Task: estimate the r2SCAN+rVV10 result for GaTiSbO6 [P2_12_12_1].
Answer: total magnetic moment per atom 0.0 μB per atom

Task: estimate the r2SCAN+U result for Cu3Ti2Ta2O12 [C2/m].
Answer: total magnetic moment per atom 0.0 μB per atom

Q: What does r2SCAN+U+rVV10 give for CoMoF7 [Imma]?
A: The total magnetic moment per atom is 0.0 μB per atom.

Task: estimate the DFT-PBEsol result for MnFe4N5 [I-4].
Answer: total magnetic moment per atom 0.0 μB per atom

Task: estimate the r2SCAN+U result for KCu2FeV2O9 [Cmcm] (remark: the magnetic order is undecided).
Answer: total magnetic moment per atom 0.0 μB per atom

Task: estimate the DFT-r2SCAN result for Zr3Nb2Ge3 [Cmcm].
Answer: total magnetic moment per atom 0.0 μB per atom

Q: What does r2SCAN+rVV10 give for CdOI2 [C2/c]?
A: The total magnetic moment per atom is 0.0 μB per atom.

Task: estimate the r2SCAN+U result for LiMn2FeO4 [Ama2].
Answer: total magnetic moment per atom 0.0 μB per atom

Task: estimate the DFT-r2SCAN result for Ba2Fe2O5 [P1].
Answer: total magnetic moment per atom 0.0 μB per atom

Task: estimate the DFT-PBEsol result for Sc3Zr3CoSb2 [P-62m].
Answer: total magnetic moment per atom 0.0 μB per atom

Task: estimate the r2SCAN+rVV10 result for Hg2ZnS3 [Cmc2_1].
Answer: total magnetic moment per atom 0.0 μB per atom

Task: estimate the DFT-r2SCAN result for LiGdHfO4 [P2_1/m].
Answer: total magnetic moment per atom 0.0 μB per atom

Q: What does DFT-r2SCAN give for Eu2LuS3 [P-3m1] (remark: the magnetic order is undecided)?
A: The total magnetic moment per atom is 2.3 μB per atom.

Q: What does r2SCAN+U give for LaMnAlO4 [P3] (remark: the magnetic order is undecided)?
A: The total magnetic moment per atom is 0.1 μB per atom.

Q: What does DFT-r2SCAN give for Ta2Au2Ge [P21/m]?
A: The total magnetic moment per atom is 0.0 μB per atom.

Q: What does r2SCAN+rVV10 give for Ga2Sn2O7(N2O) [P2_1]?
A: The total magnetic moment per atom is 0.0 μB per atom.

Task: estimate the r2SCAN+rVV10 result for FeNbTe2 [Pmna] (remark: the magnetic order is undecided).
Answer: total magnetic moment per atom 0.5 μB per atom

Task: estimate the r2SCAN+rVV10 result for LiZn2GaSe4 [I-42m].
Answer: total magnetic moment per atom 0.0 μB per atom

Task: estimate the r2SCAN+rVV10 result for As2TeS2 [P4/mbm].
Answer: total magnetic moment per atom 0.0 μB per atom

Task: estimate the DFT-r2SCAN result for Sc46Ta15Ag47 [Fm-3m].
Answer: total magnetic moment per atom 0.0 μB per atom

Q: What does DFT-r2SCAN give for CuSn [Cmcm]?
A: The total magnetic moment per atom is 0.0 μB per atom.

Q: What does r2SCAN+U+rVV10 give for Bi3Fe2SbO10 [P2_1]?
A: The total magnetic moment per atom is 0.0 μB per atom.

Task: estimate the r2SCAN+rVV10 result for Cd3In4Se9 [C2].
Answer: total magnetic moment per atom 0.0 μB per atom

Q: What does DFT-r2SCAN give for NiPd4 [P-3m1]?
A: The total magnetic moment per atom is 0.5 μB per atom.